The neutral Pt vacancy (site 1 of 5) in ScPt12Sn3 (P4/mmm) (32 atoms per supercell, pure elements as reference) was studied in PBEsol, where its E_form equals 2.4 eV.
Within HSE06, Ca2PdZn4Si3 (P-4m2) is found to have a mean density of states in a window of roughly ±0.4 eV centred on EF of 0.251 states/eV per atom.
Within SOGGA, the (100) Sc2Pd2Ag surface (P4/mbm) (t_film = 11.0 Å) (remark: doubtful: it includes the strain energy of another functional's geometry) is found to have a surface energy of 1.6 J/m².
The (010) surface of InBiS2 (C2/m) (9.3 Å film) was studied in r2SCAN, where its ionization potential (IP) equals 4.8 eV.
RuAgO4 (I4_1/a) was studied in PBEsol+DMFT, where its calculated bandgap energy equals 0.0 eV.
Li substituting for Au in SrCa2Au (P4/mmm) (1 in 8) was studied in HSE06, where its mean density of states in a window of roughly ±0.4 eV centred on EF equals 0.763 states/eV per atom.
Within PBEsol, substitutional Si on the Ge site in Ca4Ag3Ge (R-3m) (site fraction 1/4) is found to have a substitution energy of 0.5 eV.
the (11-20) LaAuAs surface (P3m1) (t_film = 6.6 Å) was studied in HISS, where its work function equals 3.6 eV.
BeCd4Se5 (I-4) was studied in PET-OMAD-S+D3(BJ) (machine-learned potential), where its V/N equals 25 A^3/atom.
BaZnSeS (P2/m) was studied in HSE06, where its ΔE_mix vs. P42/m BaZnSe2 and P42/m BaZnS2 equals 0.133 meV per atom.
Within LAK, substitutional Ni on the vanadium site in hexagonal vanadium diboride (site fraction 1/8) (remark: doubtful: it includes the strain energy of another functional's geometry) is found to have a substitution energy of 3.0 eV.
The neutral Rh vacancy (site 2 of 2) in MgRh2Ni (I-4m2) (32 atoms per supercell, pure elements as reference) was studied in HSE06 (remark: doubtful: it includes the strain energy of another functional's geometry), where its E_form equals 1.5 eV.